trigonal VBr₂ (space group P3̄m1) by HSE06+D3(BJ) => total magnetic moment per atom 1.0 μB per atom